- ScBN2 (No. 156): DFT-PBEsol highest Γ-point phonon frequency of the simulation cell 1064 cm-1
- Y2PdAs2 (10-10) (No. 186), film thickness 14.7 Å: DFT-HSE06 calculated band-gap energy 0.00 eV
- AuCu2Zn (I-4m2), (100) surface, 9.4 Å film: OFR2 (remark: doubtful) density of electronic states g(E) within roughly 0.2 eV on either side of the Fermi level 0.262 states/eV per atom
- cubic cadmium sulphide (No. 216): PBEsol0 calculated band-gap energy 2.69 eV; vs expt.: band gap 2.4 eV (zincblende, 300 K, direct)
- BaMnZnF6 (P312): PBEsol+DMFT long-time d-shell moment in the paramagnet (maximum over sites) 4.919 Bohr magnetons, max. d-shell μ_inst 4.927 Bohr magnetons
- TiRuRhZn, (110) film, about 8 Å thick, with Pd for the outermost Rh: optB86b-vdW work function 4.66 eV
- AgBi2Se3Cl (P21/m), (010) surface, 6.1 Å film: HISS electron affinity (EA) 3.98 eV
- TiW4 (110) (No. 87), film thickness 10.0 Å: DFT-HSE06 work function 4.05 eV
- Ni5Ge3 (P63/mcm): DFT-r2SCAN cell parameter a 6.850 Å, cell parameter along the c axis 4.833 Å
- Nb3Co2Cu (No. 123): DFT-HSE06 mean atomic volume 14.1 A^3/atom
- HfTiNi2Si2 (No. 31), neutral vacancy on the hafnium sublattice (VHf), 24-site supercell, all Δμ = 0 relative to the elemental phases: PET-OMat-S (machine-learned potential) defect formation enthalpy ΔH_f 3.42 eV
- Sr2As (I4/mmm): DFT-r2SCAN mean atomic volume 32.7 A^3/atom